- stannite Cu2CdGeSe4 [I-42m], Cu on Ge's site, in the growth that favours it most: r2SCAN with HSE06 band edges (remark: further charges may be stable) energy of formation for net charge -1 with the electron chemical potential at the VBM 1.83 eV, energy of formation for net charge -2 with the electron chemical potential at the VBM 2.87 eV, energy of formation for net charge -3 with the electron chemical potential at the VBM 4.40 eV
- K$_4$(H$_2$P$_2$O$_7$)$_2$·H$_2$O [C2/c, monoclinic], oxygen vacancy (VO), site 4e at 0 0.5 0.25, in the growth that favours it most: r2SCAN with HSE06 band edges (remark: further charges may be stable) energy of formation for net charge +2 with the electron chemical potential at the VBM -3.92 eV, energy of formation for net charge 0 with the electron chemical potential at the VBM 1.15 eV
- cubic Sc$_2$O$_3$ [Ia$\bar{3}$, cubic], phosphorus on the oxygen site (PO), in the growth that favours it most: r2SCAN with HSE06 band edges (remark: further charges may be stable) energy of formation for net charge +2 with the electron chemical potential at the VBM -1.47 eV, energy of formation for net charge 0 with the electron chemical potential at the VBM 4.25 eV, energy of formation for net charge -1 with the electron chemical potential at the VBM 7.57 eV
- Ba2Ca(BO3)2 [C2/m], K on Ba's site, in the growth that favours it most: r2SCAN with HSE06 band edges (remark: further charges may be stable) energy of formation for net charge 0 with the electron chemical potential at the VBM 0.89 eV, energy of formation for net charge -1 with the electron chemical potential at the VBM 2.10 eV
- ordered GaAs$_{0.75}$P$_{0.25}$ [P$\bar{4}$3m, cubic], phosphorus antisite on the arsenic site (PAs), in the growth that favours it most: r2SCAN with HSE06 band edges energy of formation for net charge 0 with the electron chemical potential at the VBM 0.01 eV
- Na$_2$PdO$_2$ [Immm, orthorhombic], hydrogen in an interstitial position (H$_{\mathrm{i}}$), in the growth that favours it most: r2SCAN with HSE06 band edges energy of formation for net charge +1 with the electron chemical potential at the VBM 0.58 eV, energy of formation for net charge 0 with the electron chemical potential at the VBM 2.25 eV, energy of formation for net charge -1 with the electron chemical potential at the VBM 4.28 eV
- LiGaW$_2$O$_8$ [P2/c, monoclinic], silicon on the gallium site (SiGa), in the growth that favours it most: r2SCAN with HSE06 band edges (remark: further charges may be stable) energy of formation for net charge +1 with the electron chemical potential at the VBM -1.95 eV, energy of formation for net charge 0 with the electron chemical potential at the VBM 1.81 eV
- olivine-type Mg$_2$SiS$_4$ [Pnma, orthorhombic], aluminum on the silicon site (AlSi), in the growth that favours it most: r2SCAN with HSE06 band edges (remark: further charges may be stable) energy of formation for net charge +2 with the electron chemical potential at the VBM 1.19 eV, energy of formation for net charge +1 with the electron chemical potential at the VBM 1.16 eV, energy of formation for net charge 0 with the electron chemical potential at the VBM 1.10 eV, energy of formation for net charge -1 with the electron chemical potential at the VBM 1.80 eV